Computed values

When an O atom (bonded to 3 In and 1 Ga; 2.57 Å from the defect) at an O vacancy holding one H (charge +1; as H on metal; the missing O was bonded to 2 In and 2 Ga; nearest metals Ga at 2.0 Å, In at 2.0 Å, In at 2.2 Å, Ga at 2.5 Å and Ga at 3.7 Å) in In-Ga-O in the amorphous phase (In:Ga at. ratio 2:1) is calculated with HSE06 on r2SCAN geometries (remark: such values missed their lab check; a learned potential made the glass), the electric quadrupole coupling constant C_Q of the O-17 nucleus is -1.97 MHz.

We ran r2SCAN on an O atom (bonded to 1 Ga and 2 Zn; 3.58 Å from the defect) at an O vacancy (charge +2; the missing O was bonded to 2 Ga and 2 Zn; nearest metals Ga at 1.9 Å, Zn at 2.2 Å, Zn at 2.3 Å, Ga at 3.3 Å and Zn at 3.6 Å) in Ga-Zn-O in the amorphous phase (Ga:Zn at. ratio 1:1) (remark: such values missed their lab check; a learned potential made the glass; includes a lasting rearrangement of the glass) and found that its electric quadrupole coupling constant C_Q of the O-17 nucleus is 4.61 MHz and its asymmetry ηQ of the quadrupole coupling tensor is 0.63.

We ran LAK on r2SCAN geometries on an O atom (bonded to 4 Zn; 3.19 Å from the defect) at an O vacancy holding one H (charge +1; as H on metal; the missing O was bonded to 1 Ga and 3 Zn; nearest metals Zn at 1.7 Å, Zn at 2.1 Å, Ga at 2.7 Å, Zn at 2.7 Å and Ga at 3.5 Å) in amorphous multicomponent oxide with In, Ga and Zn cations in a mole ratio of 1:3:6 (remark: such values missed their lab check; a learned potential made the glass) and found that its electric quadrupole coupling constant C_Q of the O-17 nucleus is 1.53 MHz.

We ran LAK on r2SCAN geometries on an O atom (bonded to 1 Ga and 3 Zn; 2.48 Å from the defect) at an O vacancy with one H 3.9 Å away (charge -1; as H on metal; the missing O was bonded to 1 In and 2 Ga; the metals nearest to the vacant site are In at 1.4 Å, Ga at 1.7 Å, Zn at 2.2 Å, Ga at 2.8 Å and Zn at 3.6 Å) in amorphous In-Ga-Zn oxide (In:Ga:Zn = 1:2:1) (remark: such values missed their lab check; a learned potential made the glass; metals trap two of the electrons, and in HSE06 such forms are almost never as stable as charge +1; the sign means little, as η is near 1) and found that its electric quadrupole coupling constant C_Q of the O-17 nucleus is 2.19 MHz.

When an O atom (bonded to 3 Ga; 2.96 Å from the defect) at an O vacancy (charge 0; the missing O was bonded to 3 Ga; nearest metals Ga at 1.4 Å, Ga at 1.6 Å, Ga at 2.8 Å, Ga at 3.2 Å and Ga at 3.4 Å) in amorphous In-Ga oxide (In:Ga = 1:5) is calculated with r2SCAN (remark: such values missed their lab check; a learned potential made the glass), the electric quadrupole coupling constant C_Q of the O-17 nucleus is 4.04 MHz and the asymmetry ηQ of the quadrupole coupling tensor is 0.80.

When an O atom (bonded to 2 In and 1 Ga; 2.92 Å from the defect) at an O vacancy holding one H (charge -1; as H on metal; the missing O was bonded to 3 Ga; nearest metals Ga at 1.5 Å, Ga at 2.1 Å, Ga at 2.4 Å, Ga at 3.7 Å and Ga at 3.8 Å) in amorphous multicomponent oxide with In, Ga and Zn cations in a mole ratio of 1:4:1 is calculated with r2SCAN (remark: such values missed their lab check; a learned potential made the glass; metals trap two of the electrons, and in HSE06 such forms are almost never as stable as charge +1), the electric quadrupole coupling constant C_Q of the O-17 nucleus is 5.38 MHz and the asymmetry ηQ of the quadrupole coupling tensor is 0.45.

We ran r2SCAN on an O atom (bonded to 3 Ga and 1 Zn; 2.51 Å from the defect) at interstitial H (charge -1; as H on metal; nearest metals Ga at 1.6 Å, Zn at 2.2 Å, Zn at 2.8 Å, Ga at 2.9 Å and Ga at 3.0 Å) in amorphous Ga-Zn oxide (Ga:Zn = 5:1) (remark: such values missed their lab check; a learned potential made the glass; usually not the lowest form at this charge) and found that its electric quadrupole coupling constant C_Q of the O-17 nucleus is 2.07 MHz and its asymmetry ηQ of the quadrupole coupling tensor is 0.47.

When an O atom (bonded to 3 Ga and 1 Zn; 3.40 Å from the defect) at an O vacancy (charge +2; the missing O was bonded to 2 Ga and 2 Zn; nearest metals Ga at 2.2 Å, Zn at 2.4 Å, Ga at 2.4 Å, Zn at 2.7 Å and Zn at 2.8 Å) in Ga-Zn-O in the amorphous phase (Ga:Zn at. ratio 2:1) is calculated with HSE06 on r2SCAN geometries (remark: such values missed their lab check; a learned potential made the glass), the electric quadrupole coupling constant C_Q of the O-17 nucleus is 1.64 MHz.

When an O atom (bonded to 1 In, 1 Ga and 1 Zn; 3.03 Å from the defect) at an O vacancy (charge +2; the missing O was bonded to 2 Ga and 2 Zn; nearest metals Ga at 1.9 Å, Zn at 2.4 Å, Ga at 2.4 Å, Zn at 2.5 Å and Zn at 3.6 Å) in amorphous multicomponent oxide with In, Ga and Zn cations in a mole ratio of 2:1:3 is calculated with r2SCAN (remark: such values missed their lab check; a learned potential made the glass; includes a lasting rearrangement of the glass), the electric quadrupole coupling constant C_Q of the O-17 nucleus is 5.44 MHz and the asymmetry ηQ of the quadrupole coupling tensor is 0.55.

When an O atom (bonded to 1 In, 1 Ga and 1 Zn; 3.02 Å from the defect) at an O vacancy (charge 0; the missing O was bonded to 3 In and 1 Zn; nearest metals In at 1.9 Å, Zn at 1.9 Å, In at 2.1 Å, In at 3.2 Å and Zn at 3.5 Å) in amorphous multicomponent oxide with In, Ga and Zn cations in a mole ratio of 3:2:1 is calculated with HSE06 on r2SCAN geometries (remark: such values missed their lab check; a learned potential made the glass; it may ionize in a larger cell), the electric quadrupole coupling constant C_Q of the O-17 nucleus is 4.15 MHz.

We ran HSE06 on r2SCAN geometries on an O atom (neighbours Zn at 1.97 Å (which has 4 O), In at 2.10 Å (5 O), In at 2.10 Å (5 O), In at 2.38 Å (4 O); 2.32 Å from the defect) at an O vacancy holding two H (charge 0; as two H on metals; the missing O was bonded to 3 In; nearest metals In at 2.1 Å, In at 2.2 Å, In at 2.2 Å, In at 3.0 Å and In at 3.4 Å) in amorphous multicomponent oxide with In, Ga and Zn cations in a mole ratio of 4:1:1 (remark: such values missed their lab check; a learned potential made the glass) and found that its electric quadrupole coupling constant C_Q of the O-17 nucleus is 3.37 MHz and its asymmetry ηQ of the quadrupole coupling tensor is 0.66.

When an O atom (bonded to 1 In and 2 Ga; 3.82 Å from the defect) at an O vacancy (charge +2; the missing O was bonded to 1 In and 2 Ga; nearest metals Ga at 1.8 Å, In at 1.9 Å, Ga at 2.9 Å, Ga at 3.2 Å and In at 3.7 Å) in In-Ga-O in the amorphous phase (In:Ga at. ratio 1:1) is calculated with r2SCAN (remark: such values missed their lab check; a learned potential made the glass), the electric quadrupole coupling constant C_Q of the O-17 nucleus is 5.11 MHz and the asymmetry ηQ of the quadrupole coupling tensor is 0.15.

When an O atom (bonded to 3 In and 1 Zn; 2.81 Å from the defect) (the lower in coupling of 2 such) at an O vacancy with one H 4.1 Å away (charge +1; as H on metal; the missing O was bonded to 4 In; the metals nearest to the vacant site are In at 2.2 Å, In at 2.3 Å, In at 2.5 Å, In at 2.7 Å and Zn at 2.9 Å) in In-Zn-O in the amorphous phase (In:Zn at. ratio 5:1) is calculated with LAK on r2SCAN geometries (remark: such values missed their lab check; a learned potential made the glass; the sign means little, as η is near 1), the electric quadrupole coupling constant C_Q of the O-17 nucleus is -2.20 MHz.

When an O atom (bonded to 1 In and 3 Zn; 3.64 Å from the defect) at interstitial H (charge -1; as H on metal; nearest metals Zn at 1.8 Å, In at 2.0 Å, In at 2.1 Å, Zn at 2.9 Å and Zn at 2.9 Å) in In-Zn-O in the amorphous phase (In:Zn at. ratio 1:2) is calculated with HSE06 on r2SCAN geometries (remark: such values missed their lab check; a learned potential made the glass; usually not the lowest form at this charge; includes a lasting rearrangement of the glass; the sign means little, as η is near 1), the electric quadrupole coupling constant C_Q of the O-17 nucleus is 2.27 MHz.

We ran LAK on r2SCAN geometries on an O atom (bonded to 2 In and 1 Ga; 3.10 Å from the defect) (the lower in coupling of 2 such) at an O vacancy holding one H (charge -1; as H on metal; the missing O was bonded to 1 In and 2 Ga; nearest metals Ga at 1.8 Å, In at 2.1 Å, Ga at 2.4 Å, In at 3.0 Å and Ga at 3.6 Å) in In-Ga-O in the amorphous phase (In:Ga at. ratio 1:2) (remark: such values missed their lab check; a learned potential made the glass; it may ionize in a larger cell; metals trap two of the electrons, and in HSE06 such forms are almost never as stable as charge +1) and found that its electric quadrupole coupling constant C_Q of the O-17 nucleus is 4.74 MHz.

We ran r2SCAN on an O atom (bonded to 3 In and 1 Zn; 3.21 Å from the defect) at interstitial H (charge -1; as H on metal; nearest metals Zn at 1.6 Å, Zn at 2.2 Å, Zn at 2.7 Å, In at 2.8 Å and Zn at 3.0 Å) in amorphous In-Zn oxide (In:Zn = 2:1) (remark: such values missed their lab check; a learned potential made the glass; usually not the lowest form at this charge; includes a lasting rearrangement of the glass) and found that its electric quadrupole coupling constant C_Q of the O-17 nucleus is -1.51 MHz and its asymmetry ηQ of the quadrupole coupling tensor is 0.61.